First-principles data

- BaGa2O4 (barium gallate) (Cc), tin incorporated on the gallium sublattice (Sn_Ga) (site 1 of 2), 1 of 8 replaced: HSE06 substitution energy 2.24 eV
- Pt3HfSe5Te3 (P3m1), antimony incorporated on the selenium sublattice (Sb_Se) (site 4 of 5), 1 of 15 replaced: PET-OMat-S (machine-learned potential) (remark: doubtful: it includes the strain energy of another functional's geometry) substitution energy 0.15 eV
- NbO (Pm-3m), Ba substituting for Nb, 1 in 12: r2SCAN substitution energy 3.67 eV
- PbCaSr2Se4 (P2/m), aluminum incorporated on the lead sublattice (Al_Pb), 1 of 4 replaced: PBEsol (remark: doubtful) substitution energy 1.06 eV
- Cu4Zr3Si4 (C2/m), tungsten incorporated on the zirconium sublattice (W_Zr) (12-fold site), 1 of 9 replaced: PBEsol substitution energy 2.64 eV
- In8N3As5 (Pmm2), Si substituting for As (site 1 of 3), 1 in 10: LDA (remark: doubtful: it includes the strain energy of another functional's geometry) substitution energy 1.31 eV
- Ga4HgSb4Se (Cm), tellurium incorporated on the antimony sublattice (Te_Sb) (site 4 of 4), 1 of 12 replaced: HSE06 (remark: doubtful: it includes the strain energy of another functional's geometry) substitution energy 0.46 eV
- ordered Ga0.4Al0.6N (Imm2), cadmium incorporated on the aluminum sublattice (Cd_Al) (site 2 of 2), 1 of 15 replaced: PET-OMat-S (machine-learned potential) substitution energy 5.16 eV
- kesterite Cu2ZnGeS4 (I-4), Si substituting for Zn, 1 in 5: LDA (remark: doubtful: it includes the strain energy of another functional's geometry) substitution energy 2.47 eV
- Fe13Ge3 (Pm-3m), ruthenium incorporated on the germanium sublattice (Ru_Ge), 1 of 6 replaced: MACE-MPA-0 (machine-learned potential) substitution energy 1.06 eV
- SnPd5P (P4/mmm), antimony incorporated on the tin sublattice (Sb_Sn), 1 of 4 replaced: PBEsol substitution energy 0.65 eV
- HfGeSe (P4/nmm), bromine incorporated on the selenium sublattice (Br_Se), 1 of 16 replaced: PBEsol (remark: doubtful) substitution energy 0.97 eV
- ordered Sn0.375Ge0.0625Si0.5625 (Cm), phosphorus incorporated on the silicon sublattice (P_Si) (site 8 of 9), 1 of 27 replaced: PBEsol substitution energy 0.30 eV
- SnCdPAs (P1), sulfur incorporated on the phosphorus sublattice (S_P), 1 of 10 replaced: MS1 (remark: doubtful: it includes the strain energy of another functional's geometry) substitution energy -0.03 eV
- B20 PtAl (P213), Mg substituting for Al, 1 in 16: PBEsol substitution energy 0.83 eV
- Ga3In4P7 (R3m), arsenic incorporated on the phosphorus sublattice (As_P) (site 7 of 7), 1 of 21 replaced: r2SCAN substitution energy 0.11 eV
- Sn3BaS4 (Pm), aluminum incorporated on the tin sublattice (Al_Sn) (site 3 of 3), 1 of 12 replaced: SOGGA (remark: doubtful: it includes the strain energy of another functional's geometry) substitution energy 0.25 eV
- InAu3Y3Mg2 (Cm), gallium incorporated on the gold sublattice (Ga_Au) (next to 2 In, 4 Mg and 3 Y), 1 of 9 replaced: PET-OMat-S (machine-learned potential) substitution energy 0.78 eV
- IrWNb6 (Amm2), tin incorporated on the niobium sublattice (Sn_Nb) (site 1 of 4), 1 of 24 replaced: PET-OMat-S (machine-learned potential) substitution energy 0.54 eV
- Hf5Te4 (I4/m), S substituting for Te, 1 in 12: PBEsol substitution energy -0.95 eV
- AgAlTe2 (silver aluminum telluride) (I-42d), zinc incorporated on the silver sublattice (Zn_Ag), 1 of 8 replaced: HSE06 (remark: doubtful: it includes the strain energy of another functional's geometry) substitution energy 1.12 eV
- Y2Mg (P4/mmm), zirconium incorporated on the yttrium sublattice (Zr_Y) (13-fold site), 1 of 16 replaced: optB88-vdW (remark: doubtful: it includes the strain energy of another functional's geometry) substitution energy 0.45 eV
- In3N2P (Cmc21), cadmium incorporated on the indium sublattice (Cd_In) (site 3 of 3), 1 of 12 replaced: HSE06 (remark: doubtful: it includes the strain energy of another functional's geometry) substitution energy 1.31 eV
- RuW2Ta2 (I4/mmm), manganese incorporated on the ruthenium sublattice (Mn_Ru), 1 of 5 replaced: r2SCAN (remark: doubtful: a missing or small moment may come from starting with too little spin, or none) substitution energy 0.54 eV